DFT results

Calculations on polar orthorhombic (Pca21) HfO2 with uncompensated vacancies on 3.12% of the O sites ((001) film at -2% biaxial strain, Hf32O62 cell) with LDA (remark: not checked against measurements) yield a mean static k value at fixed strain of 20.3, an εzz^S (static, z along the film normal) of 20.7, an average high-frequency dielectric constant ε∞ of 5.58, a static dielectric constant along the long a axis at fixed strain of 18.2, a b-axis static k value at fixed strain of 22.0 and a static dielectric constant parallel to the polarization axis c at constant strain of 20.7. With a collision-limit estimate on ωB97M-V//PBE0-D3(BJ), we obtain for the gas-phase reaction AlMe2(OPh) → AlMe2 + OPh (remark: not checked against measurements) a log₁₀ of the upper-bound high-pressure-limit rate coefficient in s⁻¹ at 200 °C of -29.1, a log₁₀ of the upper-bound high-pressure-limit rate coefficient in s⁻¹ at 300 °C of -20.7 and a log₁₀ of the upper-bound high-pressure-limit rate coefficient in s⁻¹ at 400 °C of -14.8. With PBE0-D3(BJ)//ωB97X-D3(BJ), we obtain for the gas-phase ion-pair formation e⁻ + AlMe2F → AlMe2⁺ + F⁻ + e⁻ (remark: not checked against measurements) a reaction threshold energy from thermochemistry at 0 K of 9.63 eV. With PBEsol (partly with r2SCAN force constants) + T-matrix and Boltzmann transport, we obtain for Fe on a lattice site (Fe_Si) in diamond cubic Si (Fd-3m, cubic) (net charge: -1, unpaired electrons: 1, free-carrier scattering omitted) (remark: the same calculation in r2SCAN missed its lab check on dopants that give free carriers; leaves out scattering by the defect's spin or reorientation; rough, as it's largely extrapolated to long waves; rough, as its electronic state depends on the k-points) a phononic thermal conductivity at 300 K with 1 × 10²¹ defects per cubic centimetre of 11.7 W/(m K). With r2SCAN, we obtain for O on a lattice site (O_Ge) in diamond-cubic Ge (at the measured lattice, charge 0, C2v symmetry, local vibrational mode: the 2nd highest of 2) (remark: a nearby empty level may soften the modes too much; less sure, as it changed much in a smaller cell) a ν_harm(¹⁸O) − ν_harm(¹⁶O) for isotopic substitution of the defect O of -6.0 1/cm. With B2GP-PLYP-D3(BJ)//ωB97X-D3(BJ), we obtain for the gas-phase dissociative electron attachment e⁻ + Al(tBu)Cl2 → Al(tBu)Cl + Cl⁻ (remark: not checked against measurements) a reaction threshold energy from thermochemistry at 0 K of 1.49 eV. Calculations on cubic zinc-blende GaN with Ge substituted on 6.25% of the cation sites and 2.08% of the cation sites left vacant for charge compensation (zero external stress, random alloy modelled by one Ga44Ge3N48 SQS) with PBEsol (remark: not checked against measurements) yield a cell length a of 4.495 Å. With harmonic transition-state theory on r2SCAN+rVV10//rev-vdW-DF2, we obtain for the reaction Mo((CH3)3CN)2(N(CH3)2)2* → Mo((CH3)3CN)2(CH3NCH2)(N(CH3)2)* + H* on Mo(110) precovered with 9.1 O per nm² (slab area 1.75 × 10⁻¹⁴ cm² per cell) (remark: the same calculation in rev-vdW-DF2 missed its lab check on clean surfaces' barriers; the barrier may be too high, as the path starts above the reactants' lowest state; the layer rearranges into a higher form than its reference, and a lower one may exist; may be too fast, as any rise to the separated fragments isn't counted) a log10(sr) at 300 °C, with sr the reactive sticking coefficient without blocking by the layer of 0.0. With LAK on r2SCAN geometries, we obtain for an O atom (bonded to 1 In, 1 Ga and 1 Zn; 3.41 Å from the defect) at an O vacancy holding one H (charge -1; as H on metal; the missing O was bonded to 1 Ga and 2 Zn; nearest metals Ga at 1.8 Å, Zn at 2.3 Å, Zn at 2.7 Å, In at 3.1 Å and Ga at 3.8 Å) in low-density amorphous structure of InGaZnO4 at 4.75 grams per cubic centimetre (remark: such values missed their lab check; a learned potential made the glass; metals trap two of the electrons, and in HSE06 such forms are almost never as stable as charge +1) a ¹⁷O C_Q of 4.10 MHz. With transition-state theory on r2SCAN+rVV10, we obtain for tricarbonyl(2,3-dimethylbutadiene)ruthenium adsorbed on a full inhibitor layer of butylphosphonic acid (bound by BuPO3H2 + OH* → PC4H10O3* + H2O; 3.4 per nm²) on OH-terminated amorphous SiO2 (4.1 OH nm⁻²) (1.45 nm² periodic slab, gas held at 10 Pa) (remark: not checked against measurements; one patch of a glass that a learned potential made; the slab has a lower form; with estimated vibrations) a log₁₀ of the equilibrium fractional surface coverage of the undissociated molecule at 250 °C, reactions excluded of -9.4. With PBE0-D3(BJ)//ωB97X-D3(BJ), we obtain for electron-impact ion-pair formation of As⁺ and I⁻ from gas-phase AsI (remark: not checked against measurements; an atom's spin-orbit lowering may be too small) a reaction threshold energy from thermochemistry at 0 K of 9.07 eV. With PBE0-D3(BJ)//ωB97X-D3(BJ), we obtain for the reaction Ir(SiH3)(CO)2(g) + e⁻ → Ir(CO)2(g) + SiH3⁺(g) + 2e⁻ (remark: not checked against measurements; includes a large, rough spin-orbit shift) a reaction threshold energy from thermochemistry at 0 K of 11.03 eV. With vdW-DF2, we obtain for HfCp(NMe2)3 adsorbed on W(110), with half a layer of O in threefold hollows (2×1) (intact molecule, surface coverage 0.88 nm^-2) (remark: at best metastable, as a reacted form is lower in r2SCAN+rVV10) a minimum Hf-O distance between adsorbate Hf and surface O of 2.31 Å. Calculations on CH2CHCH2O* → CH2CHCHO* + H* on Ru(0001) with harmonic transition-state theory on optB88-vdW//rev-vdW-DF2 (remark: the same calculation in rev-vdW-DF2 missed its lab check on barriers) yield a log₁₀ of the forward rate constant kf (s⁻¹) at 200 °C of 9.3, a log₁₀ of the forward rate constant kf (s⁻¹) at 300 °C of 10.0, a log₁₀ of the forward rate constant kf (s⁻¹) at 400 °C of 10.5 and a log10(k_rev/s⁻¹) at 300 °C, per site at unit coverages of 5.2. With ωB97M-V//ωB97X-D3(BJ), we obtain for gaseous C4H15O4Si4 (SMILES C[Si]1O[SiH](C)O[SiH](C)O[SiH](C)O1) (remark: not checked against measurements) an adiabatic ionization potential of 5.63 eV. Calculations on the ligand transfer O* + Hhfac → O-H* + hfac*, which hands hfac to a top Zn atom (originally bonded to 3 O) on bare wurtzite ZnO(10-10) (1.34 nm² cell) with ωB97M-V//r2SCAN+rVV10 (remark: not checked against measurements) yield a ΔE_ads before reaction (negative if bound) of -1.32 eV, an energy of the product relative to the separated reactants of -2.53 eV and a reaction energy (from the separated reactants to the product, in the surface's lowest form found) of -2.72 eV. Calculations on Ag_Sc at the Σ5 (210)[001] STGB in L1₂ Al3Sc (area per solute atom of 1.12 nm²) with PBEsol (remark: not checked against measurements; the solute relaxes over 1 Å off that site) yield an impurity segregation energy at the most favourable site with respect to a substitutional lattice site in bulk Al3Sc (negative = exothermic) of -0.97 eV. With r2SCAN, we obtain for an In atom (bonded to 5 O; 2.79 Å from the defect) at interstitial H (charge +1; as a hydroxyl; nearest metals Zn at 2.5 Å, In at 2.5 Å, Zn at 2.8 Å, In at 2.8 Å and Zn at 2.8 Å) in a-In–Ga–Zn–O with cation ratio In:Ga:Zn = 1:3:6 (remark: not checked against measurements; a learned potential made the glass; without the cell's charged background, about 0.2 eV higher per unit of positive charge; with the core hole its sign may differ) an initial-state In 1s binding energy relative to the average for indium in the defect-free film of 0.34 eV and an initial-state ΔBE(In 1s) vs. the same atom without the defect of 0.18 eV. Calculations on the gas-phase reaction RhH(PF3)4 → RhH(PF3)3 + PF3 with a collision-limit estimate on CCSD(T)//PBE0-D3(BJ) with Lindemann falloff (remark: not checked against measurements) yield an upper-limit log10 k (k in s⁻¹) at 300 °C with 100 Pa of N2 as bath gas of 6.6. With ωB97M-V//ωB97X-D3(BJ), we obtain for gaseous NiCl2(NCMe)⁺ (cation of: (acetonitrile)dichloronickel) (remark: spin-contaminated) a ground state multiplicity M of 2. Calculations on Y2Ni2Ga (Immm) (r2SCAN structure, axes a < b < c) with r2SCAN with spin–orbit coupling yield a ballistic-limit conductance per cross-sectional area, current crossing the (001) plane of 0.505 ×10¹⁵ S/m², a ballistic-limit conductance per cross-sectional area, current crossing the (100) plane of 0.596 ×10¹⁵ S/m², a ballistic-limit conductance per cross-sectional area, current crossing the (010) plane of 0.337 ×10¹⁵ S/m², a ballistic-limit conductance per cross-sectional area, current crossing the (110) plane of 0.541 ×10¹⁵ S/m², a ballistic-limit conductance per cross-sectional area, current crossing the (101) plane of 0.614 ×10¹⁵ S/m² and a ballistic-limit conductance per cross-sectional area, current crossing the (011) plane of 0.398 ×10¹⁵ S/m². Calculations on the removal of one surface atom as GaF3(g) on OH/H2O-terminated GaN(0001) (3:1, one ligand on every top Ga) after OH-to-F exchange at 5.7 sites/nm² (periodic surface cell, 1.05 nm² in area) with r2SCAN+rVV10 (remark: not checked against measurements; an upper bound; the polar slab has an unscreened field; the starting surface has a lower form) yield a ΔE_rem (minimum over sites found, any ligands supplied by the surface) of 7.05 eV. With LDA, we obtain for polar orthorhombic (Pca21) Hf0.5Zr0.5O2 ((111) film at +3% biaxial strain, one quasi-random Hf16Zr16O64 cell) (remark: not checked against measurements) a mean static k value at fixed strain of 27.0, an εzz^S (static, z along the film normal) of 25.2, an average high-frequency dielectric constant ε∞ of 5.32, a static dielectric constant along the long a axis at fixed strain of 22.1, a b-axis static k value at fixed strain of 29.6 and a static dielectric constant parallel to the polarization axis c at constant strain of 29.2. With r2SCAN+rVV10, we obtain for polar Pca2₁ HfO2 containing Gd on 6.25% of cation sites together with compensating O-site vacancies on 1.56% of O sites ((001) film, εxx = εyy = -1%, single SQS cell (Hf30Gd2O63)) an effective number of nearest neighbors of Gd of 6.4, a mean bond distance of Gd to its bonded neighbours of 2.282 Å, an effective number of nearest neighbors of Hf of 6.7, a mean bond distance of Hf to its bonded neighbours of 2.122 Å, an effective number of nearest neighbors of O of 3.4 and a mean bond distance of O to its bonded neighbours of 2.126 Å.